Task: estimate the PBE0-D3(BJ)/SMD//B3LYP-D4 result for HF$_{2}$⁻-mediated Si–N bond breaking in the SiF$_{3}$-NHSiF$_{3}$ cluster model of silicon nitride in water (associative pathway, 3 additional explicit waters, etchant concentration 1 mol/L) (remark: this method missed its lab check; ωB97M-V's Si-N barriers are far below those from measured etch rates).
Answer: Gibbs energy of activation at 25 °C taken as the largest increase from the reactants or any preceding minimum 42.9 kJ mol⁻¹ and lg(k/s⁻¹) per bond from Eyring theory at 25 °C and c(etchant) = 1 mol/L 5.3

Q: What does HSE06 give for a C vacancy with added 3 H near the interface of nitrided SiO2 on the polar faces of 4H-SiC (depth 3.8 Å into 4H-SiC measured from interface 1, the (0001) Si face of 4H-SiC facing nitrided SiO$_{2}$) (remark: one site in one model)?
A: The net spin magnetic moment in charge state -1 is 0.00 Bohr magnetons.

Task: estimate the HSE06 ΔSCF on r²SCAN+rVV10 geometries result for a C atom (bonded to 3 H and Si; C-Si 1.86 Å) of intact adsorbed SiMe3(NMe2) on bare bixbyite In2O3(111) (coverage 0.56 per nm²) (remark: its lab check passed, but had no case like this).
Answer: C 1s core-level binding energy (CLBE, from the surface's pre-adsorption vacuum level, aligned to one measured peak) 289.19 eV

Q: What does HSE06 ΔSCF on r²SCAN+rVV10 geometries give for a Cl atom (in BCl2; bonded to B; one of 2 alike) of reacted BCl3 (split into CH3BCl2 (with CH3 from the slab, with no bond to the surface) and Cl (on Si)) on TMS-silylated amorphous SiO$_{2}$ with 2.1 O-SiMe3 and 2.1 OH per nm² (θ = 0.69 nm⁻²) (remark: its lab check passed, but had no case like this; one small patch, and a learned potential made the glass; the surface is metastable, as it has a lower form; other products may be lower)?
A: The Cl 2p3/2 core-level binding energy (CLBE, from the surface's pre-adsorption vacuum level, aligned to one measured peak) is 205.08 eV.

Q: What does r2SCAN give for an isolated Ni atom dissolved in a-SiOC (9% C, no H) (charge 0 e, most stable site in each amorphous cell, cell-averaged) (remark: not checked against measurements; the glass is a bond-switching model)?
A: The formation energy in the Ni-rich limit (bulk Ni reference) is 2.01 eV and the solution energy referenced to the isolated Ni atom is -2.58 eV.

Q: What does PBEsol on r²SCAN geometries give for an O vacancy (1.5 Å outside the electrode's outer plane that the polarization points towards; nearest its centre are N at 0.0 Å, Hf at 2.1 Å and Ti at 2.1 Å) in a stack of TiN(111)/o-Hf$_{0.5}$Zr$_{0.5}$O$_{2}$/TiN(111) capacitor with 5.6 excess O atoms/nm² (remark: atoms' shifts narrowly missed their lab check; one small model of the interface; the oxide has a head-to-head domain wall; includes a wider rearrangement of the stack; atoms move off their sites)?
A: The defect-induced O 1s BE shift in the initial-state approximation (one atom, 3.3 Å from the defect center) is -0.13 eV and the defect-induced O 1s BE shift in the initial-state approximation (one atom, 3.4 Å from the defect center) is -0.08 eV.

Q: What does HSE06 on r²SCAN geometries give for an O atom (bonded to 3 Ga; 3.46 Å from the defect) at an O vacancy holding two H (charge +2; as one H on metal and a hydroxyl; the missing O was bonded to 2 Ga and 2 Zn; nearest metals Ga at 1.7 Å, Ga at 2.3 Å, Zn at 2.4 Å, Zn at 2.5 Å and Ga at 3.5 Å) in a-Ga-Zn-O (cation ratio Ga:Zn = 2:1) (remark: such values missed their lab check; a learned potential made the glass)?
A: The NQCC C_Q for ¹⁷O is 6.59 MHz.

Q: What does TASK give for a Si vacancy near the interface of pseudomorphic Si on Si0.75Ge0.25(001) (7.6 Å into the Si0.75Ge0.25 from interface 1, at a site bonded to 1 Ge + 3 Si) (remark: one site in one model; one charge is only metastable; a broken-symmetry spin state; the same calculation in HSE06 missed its lab check)?
A: The defect transition level (+1/0) above E$_{V}$ of Si$_{0.75}$Ge$_{0.25}$ is -0.13 eV.

Task: estimate the HSE06 result for a $\mathrm{Sc_{Mo}}$ center in rhombohedral moly disulfide (remark: less sure for a partly filled d or f shell; not checked against measurements).
Answer: transition level ε(−/2−) measured from the VBM 0.70 eV and transition level ε(−/2−) measured down from the CBM 0.60 eV

Q: What does r²SCAN+rVV10 give for the reaction O-H* + O-Hf(OtBu)3* → (O)2Hf(OtBu)2* + tBuOH (later ligand exchange; following O-H* + Hf(OtBu)4 → O-Hf(OtBu)3* + tBuOH; the grafted Hf is bonded to two O of the surface) on hydroxylated monoclinic HfO$_{2}$(-111) with 2.3 terminal and 2.3 bridging OH/nm² (cell cross-section 1.31 nm² parallel to the surface) (remark: the saddle may be that of another motion)?
A: The transition-state Bader charge of the reacting H atom is 0.61 e.

Task: estimate the TASK on r²SCAN geometries result for MgZnO$_{2}$ (Pmc21) with 6.25% of the Mg sites occupied by Al (1.3×10²¹ cm⁻³) (chemically ordered alloy, periodic neutral impurities, r2SCAN lattice of the undoped host, spin-orbit coupling neglected) (remark: not checked against measurements).
Answer: ε$_{F}$ − ε$_{c}$ 1.019 eV

Q: What does HSE06-D3(BJ)//r²SCAN+rVV10 give for the ligand transfer F* + AlCl(CH3)2 → Cl* + AlF(CH3)2, which hands Cl to a top Zr atom (originally bonded to 5 F and 3 O; already with 1 Cl in place of as many F) on fluorinated monoclinic ZrO2(-111), with 18.0 F per nm² (1.33 nm² cell) (remark: not checked against measurements; the ligand ends on another atom; the starting surface has a lower form; the surface is metastable, as it has a lower form)?
A: The E$_{rxn}$, isolated reactants to isolated products is -0.03 eV and the energy change on desorption of the gaseous product is 0.96 eV.

Q: What does r²SCAN+rVV10 give for a shorted capacitor of tetragonal (P4mm) PbZr0.5Ti0.5O3 (001) between Pd(001) electrodes (17 cation planes thick, ending in PbO, ordered alloy, fcc Pd strained to fit the film, single domain) (remark: this method missed its lab check; an interface reacted; includes any change in the interface's bonding)?
A: The electron barrier change ΔΦ$_{n}$ upon polarization switching (away from the electrode minus toward it) is -0.24 eV and the λ$_{eff}$ is -0.012 Å.

Task: estimate the PBEsol on HSE06 geometries result for an N vacancy (charge +1; 3.4 Å into the GaN from the interface; nearest its centre are Ga at 1.9 Å, Ga at 1.9 Å and Ga at 2.0 Å) in a stack of SiO2 on GaN(1-100) (remark: atoms' shifts narrowly missed their lab check; one small model of the interface).
Answer: mean initial-state N 1s core-level shift (CLS) in binding energy due to the defect for 2 atoms at 3.2 Å from its centre (higher in value of 2 inequivalent sets there) 0.72 eV, defect-induced Ga 2p BE shift in the initial-state approximation (one atom, 3.2 Å from the defect center) 0.45 eV, initial-state ΔBE(N 1s) due to the defect (avg. of 2 atoms, lower ΔBE of 2 site types 3.3 Å from defect center) 0.40 eV and defect-induced initial-state N 1s binding-energy shift for one atom 3.3 Å from the defect center (higher-valued of 2 site types at that distance) 0.72 eV

Q: What does r2SCAN give for Y migration by the vacancy mechanism in OsAl (Pm-3m) (on Al's site, paired with a vacancy of Al, rich limits set by the pure elements or spontaneous vacancies, ignoring other compounds) (remark: this method missed its lab check; an upper bound; diffusion in real samples may be far faster)?
A: The E$_{a}$ for diffusion, equilibrium c$_{v}$, Os-rich is 5.97 eV and the E$_{a}$ for diffusion, equilibrium c$_{v}$, Al-rich is 6.86 eV.

Q: What does r²SCAN with HSE06 band edges give for interstitial Cl in MgZn7Se8 (F-43m) (an ordered alloy, in the growth that favours it most, with chemical potentials relative to the elements of -1.79 eV for Cl) (remark: a lower state may be missing; not checked against measurements)?
A: The formation energy at the VBM for charge state +1 is 1.83 eV, the formation energy at the VBM for charge state -1 is 4.53 eV and the formation energy for E$_{F}$ in the middle of the band gap is 3.08 eV.